Calculated properties

We ran r2SCAN on gallium diffusing interstitially in HfN in Fm-3m and found that its Bader charge of Ga in the lowest-energy configuration is -1.02 e, its Ga magnetic moment in the lowest-energy configuration is 0 μ_B, its defect-induced volume change upon relaxation, lowest-energy state is 24.2 Å³ and its d_min(Ga-N) in the lowest-energy configuration is 1.84 Å.

When Ga2O3 in C2/m (β-gallia-type structure, axes b < c < a, β = 104°) is calculated with r2SCAN, the QTAIM atomic charge of Ga surrounded by 6 O is 2.01 e.

We ran r2SCAN on the Ga_Ge-P_Ge associate in Ge (at the measured lattice, charge 0, atom: Ga with 1 P at 2.41 Å and 3 Ge at 2.43 to 2.44 Å, part of the defect) and found that its ground-state Bader charge of Ga is 0.46 e.

When Ga on Nb's site in NbSi2 in P6222 is calculated with r2SCAN, the Bader charge on Ga is 0.32 e, the magnetic moment on the Ga atom is 0 μ_B, the V_rel is 1.9 Å³, the shortest Ga-Si interatomic distance is 2.57 Å and the shortest Ga-Nb interatomic distance is 2.95 Å.